Calculated properties

We ran optB88-vdW on neutral V$_{\mathrm{O}}$ (2-fold site) in AlLiO$_6$Si$_2$ (space group C222) (40-atom cell, from the pure elements) (remark: doubtful: it includes the strain energy of another functional's geometry) and found that its defect formation energy is 5.7 eV.

We ran DFT-r2SCAN on the (0 1 0) MgO$_2$Sn surface (space group Ama2) (9.3 Å film) and found that its conduction band minimum below the vacuum level is 2.4 eV.

We ran DFT-PBEsol on neutral V$_{\mathrm{Rh}}$ in F$_6$RhY (space group R$\bar{3}$) (32-atom cell) and found that its calculated largest eigenvalue gap in the neighborhood of the Fermi level is 1.573 eV and its calculated occupied-unoccupied gap is 0.088 eV.

When the (1 0 0) HfNb$_2$Sn surface (space group P2$_1$/m) (8.5 Å film) is calculated with DFT-r2SCAN, the specific surface energy is 2.2 J m-2.